Simulation summary

Formula; Symmetry; Functional; Mean atomic volume [Å³/atom]
Tl2HgTe4; I-42d, no. 122; r2SCAN+rVV10; 39